DFT results

crystal & symmetry & functional & bulk modulus [GPa] \\
\hline
Ga$_{2}$S$_{2}$Te & I4$_{1}$md & r2SCAN & 30 \\
Sc3AlO & Pm-3m & r2SCAN & 109 \\
NaB6 & Pm-3m & PBEsol & 137 \\
Pm$_{3}$Te$_{2}$Tl & C2/c & r²SCAN+rVV10 & 60 \\